DFT results

r2SCAN meta-GGA predicts that Ir₂Sc₂B (space group Pmc2₁) has a density of 10.94 g/cm³, an energy above competing phases of 107 meV/atom, a cohesive energy of 6.62 eV/atom and a states at Fermi level of 0.21 per eV per atom.
r2SCAN+rVV10 gives Ag5SbPON (space group P1) a density of 7.62 g/cm³, an energy above competing phases of 77 meV/atom, a cohesive energy of 3.68 eV/atom and a states at Fermi level of 0.19 per eV per atom.